DFT results

The (100) surface of CdZn4SeTe4 (space group Imm2) (4.3 Å film) was studied in PBEsol, where its ionization potential (IP) equals 5.44 eV.

The (110) surface of ScGa2N3 (space group #36) (9.7 Å film) was studied in HSE06, where its ionization potential (IP) equals 5.43 eV.

The (110) surface of Cs2KIrF6 (space group #225) (6.4 Å film) was studied in BLYP, where its ionization potential (IP) equals 3.33 eV.

Within r2SCAN, the (110) surface of NaTl2AlF6 (space group #225) (11.7 Å film) is found to have an ionization potential (IP) of 7.04 eV.

The (010) surface of NaSO2Br (space group P21/m) (8.2 Å film) was studied in LDA, where its ionization potential (IP) equals 6.67 eV.

A sheet of platinum disulfide was studied in HSEsol, where its ionization potential (IP) equals 7.06 eV.

The (11-20) surface of zinc selenide (space group #160) (4.0 Å film) was studied in r2SCAN, where its ionization potential (IP) equals 6.23 eV. Experiment gives ZnSe (phase not stated) an ionisation energy of 6.82 eV (photothreshold).

Within PBEsol, the (110) surface of Cs2RbFeF6 (space group #225) (13.0 Å film) is found to have an ionization potential (IP) of 5.05 eV.